We ran r2SCAN on AlZr6P2 (P-62m) and found that its mean Bader charge (Zr) is 0.92 e, its mean Bader charge (Al) is -1.56 e and its mean Bader charge (P) is -1.98 e.
When Ag7MgSr2 (P-4m2) is calculated with r2SCAN, the mean Bader charge (Sr) is 1.41 e, the mean Bader charge (Mg) is 1.43 e and the mean Bader charge (Ag) is -0.61 e.
When AgPt2Ti2 (P4/mbm) is calculated with r2SCAN, the mean Bader charge (Ti) is 1.53 e, the mean Bader charge (Pt) is -1.45 e and the mean Bader charge (Ag) is -0.16 e.
When Al6ZnPd2 (C2/m) is calculated with r2SCAN, the mean Bader charge (Pd) is -1.93 e, the mean Bader charge (Zn) is -0.43 e and the mean Bader charge (Al) is 0.71 e.
We ran r2SCAN on Zn6MgY5 (Immm) and found that its mean Bader charge (Y) is 1.47 e, its mean Bader charge (Mg) is 1.48 e and its mean Bader charge (Zn) is -1.47 e.
We ran r2SCAN on Pb3Zr5O (P63/mcm) and found that its mean Bader charge (Zr) is 1.24 e, its mean Bader charge (Pb) is -1.57 e and its mean Bader charge (O) is -1.47 e.
We ran r2SCAN on AlRh2Sc (P4/mmm) and found that its mean Bader charge (Sc) is 1.57 e, its mean Bader charge (Rh) is -1.63 e and its mean Bader charge (Al) is 1.69 e.
When In6ZrSc5 (Immm) is calculated with r2SCAN, the mean Bader charge (Sc) is 1.26 e, the mean Bader charge (Zr) is 0.81 e and the mean Bader charge (In) is -1.18 e.
We ran r2SCAN on Ta3SiN (Cmcm) and found that its mean Bader charge (Ta) is 1.09 e, its mean Bader charge (Si) is -1.42 e and its mean Bader charge (N) is -1.83 e.
When ZnN3H8Br (P21/c) is calculated with r2SCAN+rVV10, the mean Bader charge (Zn) is 1.18 e, the mean Bader charge (N) is -1.23 e, the mean Bader charge (H) is 0.41 e and the mean Bader charge (Br) is -0.74 e.
We ran r2SCAN on TbScO3 (Pnma) and found that its mean Bader charge (Tb) is 2.17 e, its mean Bader charge (Sc) is 2.07 e and its mean Bader charge (O) is -1.42 e.
We ran r2SCAN on Zn2IrTa (Pmmn) and found that its mean Bader charge (Ta) is 1.44 e, its mean Bader charge (Ir) is -1.70 e and its mean Bader charge (Zn) is 0.13 e.
When BiBaCsCl6 (P-31c) is calculated with r2SCAN+rVV10, the mean Bader charge (Cs) is 0.89 e, the mean Bader charge (Ba) is 1.62 e, the mean Bader charge (Bi) is 1.77 e and the mean Bader charge (Cl) is -0.71 e.
When BaNiGa (P21/c) is calculated with r2SCAN, the mean Bader charge (Ba) is 1.17 e, the mean Bader charge (Ni) is -0.72 e and the mean Bader charge (Ga) is -0.45 e.
We ran r2SCAN on V12InAl3 (Pmmm) and found that its mean Bader charge (V) is 0.21 e, its mean Bader charge (In) is -1.15 e and its mean Bader charge (Al) is -0.47 e.
We ran r2SCAN on Zn3IrCa (Cmcm) and found that its mean Bader charge (Ca) is 1.38 e, its mean Bader charge (Ir) is -1.13 e and its mean Bader charge (Zn) is -0.08 e.